Computed values

Task: estimate the TASK result for Cl2 Hg1 O2 Sr2 (space group C2/m, No. 12) (+1% equibiaxial strain in (001), other strain components zero).
Answer: theoretical bandgap energy 4.84 eV

Task: estimate the HSE03 result for PdNi2Ga (space group P4/mmm) (on the lattice of PdNi2Al).
Answer: theoretical bandgap energy 0.00 eV